First-principles data

AgMg8Cd7Te16 (silver magnesium cadmium telluride) [#81] was studied in r²SCAN, where its K_0 equals 39 GPa.
CaRhO3 (calcium rhodium oxide) [#87] was studied in r²SCAN, where its E_form equals -1.91 eV atom⁻¹.
Within r²SCAN, the (211) surface of TiPd4Zn3 [Im-3m] is found to have an E_surf of 1.43 J/m2.
CsBiO2 [C2/c] was studied in the study of doping limits (r2SCAN+rVV10, against HSE06's band edges), where its E_pin(p-type) − E_VBM equals 0.32 eV and its n-type Fermi-level pinning position below the conduction band edge equals 0.34 eV.
Within r²SCAN, Hf4MoTe4 (hafnium molybdenum telluride) [#87] is found to have a G of 37 GPa and a Young's modulus of elasticity of 94 GPa.
Y3Cu3Sb4 (yttrium copper antimonide) [#220] was studied in r²SCAN, where its E_form equals -0.83 eV atom⁻¹.
Within r²SCAN, the (01-13) surface of wurtsalt ZnZrN2 [P3m1] (remark: may be polar) is found to have an E_surf of 1.64 J/m2.
Ba3FeN3 (barium iron nitride) [#176] was studied in r²SCAN, where its net spin moment equals 0.00 μB per atom.
Within r²SCAN, MgNi3C (magnesium nickel carbide) [#221] (remark: the magnetic order is undecided) is found to have a net spin moment of 0.11 μB per atom.
Within HSE, Mg3HgSe4 [Pmn21] is found to have a calculated energy band gap of 2.57 eV.
Within r²SCAN, Hf9C4N6 [#63] is found to have a crystal density of 12.56 g/cm3, an E_compound − E_competing phases of 44 meV atom⁻¹, a crystal binding energy relative to isolated atoms of 7.69 eV atom⁻¹ and a DOS at the Fermi level of 0.12 per eV per atom.
Within HSE, HfSnO3 [R-3] is found to have a net spin moment of 0.00 μB per atom.
Within r²SCAN, the He interstitial (He(i)) in Hf2CN4 [#71] (remark: in a cell of 14 atoms) is found to have a single-atom helium binding energy in the host of -0.06 eV and an excess volume of the cell with one added He atom over the pristine cell of 0.5 Å³.
Within r²SCAN, Sr11NaB4N12 [#123] (remark: the magnetic order is undecided) is found to have a net spin moment of 0.04 μB per atom.
CoGeO4 [Cmmm] was studied in r²SCAN, where its atomic volume equals 9.0 A^3/atom.
Within r²SCAN, ThVB2 (thorium vanadium boride) [#62] is found to have a crystal density of 8.95 g/cm3, an E_compound − E_competing phases of 268 meV atom⁻¹, a crystal binding energy relative to isolated atoms of 6.14 eV atom⁻¹ and a DOS at the Fermi level of 0.27 per eV per atom.